Cu-Ni-Sn compound Cu5NiSn2 [Pmm2], -1.2% uniaxial strain parallel to [001] | PET-OMat-S (machine-learned potential) | energy relative to the unstrained cell 0.476 meV/atom | uniaxial stress, positive in tension -0.883 GPa
AlPO4 [I-4], +2.4% uniaxial strain parallel to [110] | GGA-PBEsol | energy relative to the unstrained cell 0.567 meV/atom | uniaxial stress, positive in tension 0.875 GPa
CdSbS2Br [C2/m], +1.5% uniaxial strain along [100] | GGA-PBEsol | energy relative to the unstrained cell 0.638 meV/atom | uniaxial stress, positive in tension 0.582 GPa
cooperite (PtS), -2% equibiaxial strain in (001) | SevenNet-0 (machine-learned potential) | energy relative to the unstrained cell 5.107 meV/atom | mean in-plane stress, positive in tension -2.112 GPa